Computed values

* Ba1 Bi1 La1 Ni1 O6 (Cm), Ge substituting for Bi (Ge_Bi), 1 in 4: r2SCAN+rVV10 (remark: doubtful: the cells may be in different spin or electronic states, so their differences needn't come from the stated change) energy of substitution -3.42 eV
* Nb5 Ru6 Ta1 (010) surface (Immm), 10.3 Å film: r2SCAN+SOC (remark: doubtful: it includes the strain energy of another functional's geometry) surface energy per unit area 2.78 J/m²
* S2 Ta1, sheet: MS-B86bl electron work function 4.97 eV
* C1 Ge2 Si5 (Amm2), O substituting for C (O_C), 1 in 4: PBEsol energy of substitution -2.70 eV
* Cu1 H2 Ti2 (100) surface (I4/mmm), 4.7 Å film: r²SCAN surface energy per unit area 2.00 J/m²
* Hf3 S7 Te1 Zr1 (Pm), neutral S self-interstitial (S_i), 24-atom cell, from the pure elements: HSE06+D3(BJ) (remark: doubtful: it includes the strain energy of another functional's geometry) formation enthalpy 0.47 eV
* Heusler VCo2Ga: PBEsol+DMFT largest local d moment surviving at long times in the paramagnet 0.586 μ_B, maximum instantaneous local moment of a d shell 1.832 μ_B
* CsBr2 (I4/mmm), (110) surface, 6.9 Å film: WC valence band maximum below the vacuum level 5.41 eV
* AuCu2Sn4, (0001) film, about 9 Å thick (on the ordered crystal's own axes), with Pb for the outermost Sn: r²SCAN (remark: doubtful) electron work function 3.99 eV
* Ca2MnI6 (P-31m), sheet, 1 layer: SOGGA valence band maximum below the vacuum level 5.95 eV
* Fe3 Mn1 Nb4 (Im-3m): mBEEF net magnetic moment μ 0.44 μB/atom
* Br2 Cl1 In1 (C2), neutral antisite Cl on the Br sublattice (Cl_Br) (site 1 of 2), 32-atom cell: r2SCAN+D3(BJ) mean outward displacement of first-shell atoms from the defect site -0.011 Å, maximum host-atom displacement 0.077 Å